Simulation summary

In-Ga-Zn oxide (amorphous, 1:4:1 metal atomic ratio), O atom (bonded to 3 Ga; 2.89 Å from the defect) at an O vacancy holding two H (charge +2; as one H on metal and a hydroxyl; the missing O was bonded to 2 Ga and 1 Zn; nearest metals Ga at 1.8 Å, Ga at 1.9 Å, Zn at 2.6 Å, Ga at 2.9 Å and Ga at 3.7 Å) by LAK on r2SCAN geometries (remark: such values missed their lab check; a learned potential made the glass) → quadrupole coupling C_Q of ¹⁷O 5.84 MHz
magnesium monoxide (MgO) [Fm-3m], Li-for-Mg substitution (Li_Mg), charge +1, spin 1, about Cs symmetry, nucleus: Mg with 6 O at 2.01 to 2.23 Å, 2.23 Å from the atom with the most spin, mean of 2 alike by DD-PBE0 on HSE06 geometries (remark: HSE06, which gave the structure, may spread the hole too far; the isotropic part lacks core polarization) → isotropic ²⁵Mg hyperfine coupling a 3.14 MHz, axial ²⁵Mg hyperfine coupling b (A∥ = a + 2b) -0.37 MHz
diamond cubic elemental silicon, C–Cr defect pair (C_Si–Cr_i), net magnetization 5 μB (q = +1), 4 μB (q = 0), metastable geometry for q = +1 by DFT (r2SCAN) (remark: the pair isn't bound at some charges) → mass-weighted displacement ΔQ between the charge states (+1/0) 5.51 amu^½ Å, largest displacement of an atom between the charge states (+1/0) 0.52 Å
HF/H3PO4-mediated aqueous cleavage of the B-O bond, borosilicate glass cluster model BF2-OSi(OH)3, 3 extra explicit H2O, [preassociated etchant] = 1 M, associative mechanism by ωB97M-V/SMD//B3LYP-D4 (remark: this method missed its lab check; the change with temperature is unreliable; rough, as its top isn't a saddle) → Gibbs energy barrier at 80 °C (largest rise from the reactants or any minimum reached first) 79.7 kJ/mol, log10 of the Eyring rate per bond in s⁻¹ (80 °C, 1 mol/L of preassociated etchant) 1.1, Gibbs energy barrier at 160 °C (largest rise from the reactants or any minimum reached first) 76.9 kJ/mol, log10 of the Eyring rate per bond in s⁻¹ (160 °C, 1 mol/L of preassociated etchant) 3.7
GaN with SiO2 films on its polar faces, O atom (bonded to 2 Si at 1.56 to 1.71 Å with an angle of 144°; 2.3 Å from the defect's centre; 4.7 Å into the amorphous SiO2 from the interface at the N face (000-1) of GaN) at an O vacancy (charge +2; 4.1 Å into the amorphous SiO2 from the interface at the N face (000-1) of GaN) in a stack by HSE06 ΔSCF (remark: atoms' shifts narrowly missed their lab check; one small model of the interface) → core-level O 1s binding-energy shift (relative to the mean line inside the amorphous SiO2 without the defect) 2.91 eV
amorphous In-Ga-Zn oxide (In:Ga:Zn = 2:1:2), O atom (bonded to 1 In, 2 Ga and 1 Zn; 2.92 Å from the defect) at an O vacancy holding one H (charge +1; as H on metal; the missing O was bonded to 1 In, 1 Ga and 1 Zn; nearest metals Ga at 1.7 Å, In at 2.3 Å, Zn at 2.4 Å, In at 3.3 Å and Zn at 3.3 Å) by DFT (r2SCAN) (remark: not checked against measurements; a learned potential made the glass; without the cell's charged background, about 0.2 eV higher per unit of positive charge; with the core hole its sign may differ) → initial-state O 1s binding-energy shift (relative to its element's mean in the defect-free film) 0.79 eV, initial-state O 1s binding-energy shift (relative to the same atom without the defect) -0.05 eV
bilayer of GaSe-type Ga2SSe (Se-Ga-Ga-S from the bottom) on GaS sliding from AbbA BaaB to AbbA CbbC stacking, registry given bottom first, anions in caps, strained to a shared lattice constant a by DFT-LDA (remark: not checked against measurements; the LDA lacks long-range dispersion) → interlayer binding energy (in AbbA BaaB stacking) 8.62 meV/Å²
an O vacancy near the interface of Al2SiO5 on GaN(0001), 3.3 Å into the amorphous Al2SiO5 from interface 1, the Ga face, (0001), of GaN against Al2SiO5, at a site bonded to 2 Al + 1 Si by hybrid DFT (HSE06) (remark: one site in one model; a metastable level; this method missed its lab check) → transition level above valence band of GaN (+1/0) 1.72 eV, transition level below conduction band of GaN (+1/0) 1.49 eV, transition level above valence band of amorphous Al2SiO5 (+1/0) 2.55 eV, transition level below conduction band of amorphous Al2SiO5 (+1/0) 3.16 eV